Simulation summary

diamond (C), complex of a substitutional Ge atom and a substitutional O atom (Ge_C–O_C), charge +1, spin 1/2, about Cs symmetry, nucleus: C with 4 C at 1.53 to 1.55 Å, 2.33 Å from the atom with the most spin by r2SCAN on HSE06 geometries (remark: in a test radical the isotropic part was over 25% off the all-electron value) => isotropic HFCC for ¹³C 31.5 MHz, anisotropic ¹³C HFC A_aniso (A∥ = A_iso + 2A_aniso) 3.75 MHz
4H-SiC in P63mc, complex of Si-site Al and C-site Cl (Al_Si–Cl_C), 4H polytype, charge -1, spin 1/2, on the hexagonal site of C and the quasi-cubic site of Si, about C1 symmetry, nucleus: C with 4 Si at 1.88 to 1.89 Å, 4.39 Å from the atom with the most spin, mean of 2 alike by HSE => isotropic HFCC for ¹³C 24.4 MHz, anisotropic ¹³C HFC A_aniso (A∥ = A_iso + 2A_aniso) 1.28 MHz, spin density integrated over the atom's Voronoi cell 0.015 electrons, site-projected net spin of s character (PAW sphere) 0.004 electrons, local p-channel spin population (PAW-sphere projection) 0.006 electrons